Computed values

crystal & space group & method & result \\
\hline
SrCaBiF2 & #107 & r2SCAN meta-GGA & Sr 4d partial density of states at the Fermi level per eV per Sr atom 0.067; Ca 3d partial density of states at the Fermi level per eV per Ca atom 0.061; Bi 6s partial density of states at the Fermi level per eV per Bi atom 0.014; Bi 6p partial density of states at the Fermi level per eV per Bi atom 0.48; F 2p partial density of states at the Fermi level per eV per F atom 0.002 \\
FeNi2 & #8 & r2SCAN meta-GGA & Fe 3d partial density of states at the Fermi level per eV per Fe atom 0.51; Ni 3d partial density of states at the Fermi level per eV per Ni atom 0.77 \\
La8Co3Au2 & #12 & r2SCAN meta-GGA & La 5d partial density of states at the Fermi level per eV per La atom 1.05; La 4f partial density of states at the Fermi level per eV per La atom 0.094; Co 3d partial density of states at the Fermi level per eV per Co atom 0.28; Au 5d partial density of states at the Fermi level per eV per Au atom 0.050 \\
Ba4Mg3Ag2 & C2/m & r2SCAN meta-GGA & Ba 5d partial density of states at the Fermi level per eV per Ba atom 1.05; Ag 4d partial density of states at the Fermi level per eV per Ag atom 0.030 \\
Zr5Sn & #189 & r2SCAN meta-GGA & Zr 4d partial density of states at the Fermi level per eV per Zr atom 1.13; Sn 5s partial density of states at the Fermi level per eV per Sn atom 0.033; Sn 5p partial density of states at the Fermi level per eV per Sn atom 0.36 \\
Y2Pt4InSn3 & #115 & r2SCAN meta-GGA & Y 4d partial density of states at the Fermi level per eV per Y atom 0.77; Pt 5d partial density of states at the Fermi level per eV per Pt atom 0.31; In 5s partial density of states at the Fermi level per eV per In atom 0.041; In 5p partial density of states at the Fermi level per eV per In atom 0.34; Sn 5s partial density of states at the Fermi level per eV per Sn atom 0.037; Sn 5p partial density of states at the Fermi level per eV per Sn atom 0.37 \\
Ag4CuCl7 & #8 & r2SCAN+U+rVV10 & Ag 4d partial density of states at the Fermi level per eV per Ag atom 0.64; Cu 3d partial density of states at the Fermi level per eV per Cu atom 0.15; Cl 3p partial density of states at the Fermi level per eV per Cl atom 0.49 \\
W2Mo & #164 & r2SCAN meta-GGA & W 5d partial density of states at the Fermi level per eV per W atom 0.36; Mo 4d partial density of states at the Fermi level per eV per Mo atom 0.40 \\
Sr2NiRh & R3m & r2SCAN+rVV10 & Sr 4d partial density of states at the Fermi level per eV per Sr atom 0.45; Ni 3d partial density of states at the Fermi level per eV per Ni atom 1.69; Rh 4d partial density of states at the Fermi level per eV per Rh atom 1.38 \\
Pd6Au5Al & #71 & r2SCAN meta-GGA & Pd 4d partial density of states at the Fermi level per eV per Pd atom 0.22; Au 5d partial density of states at the Fermi level per eV per Au atom 0.11; Al 3p partial density of states at the Fermi level per eV per Al atom 0.25 \\
ordered RuGa0.2Al0.8 & #123 & r2SCAN meta-GGA & Ru 4d partial density of states at the Fermi level per eV per Ru atom 1.35; Ga 4s partial density of states at the Fermi level per eV per Ga atom 0.010; Ga 4p partial density of states at the Fermi level per eV per Ga atom 0.13; Al 3p partial density of states at the Fermi level per eV per Al atom 0.15 \\
Ca3Au4Ge4 & #71 & r2SCAN meta-GGA & Ca 3d partial density of states at the Fermi level per eV per Ca atom 0.33; Au 5d partial density of states at the Fermi level per eV per Au atom 0.13; Ge 4s partial density of states at the Fermi level per eV per Ge atom 0.039; Ge 4p partial density of states at the Fermi level per eV per Ge atom 0.57 \\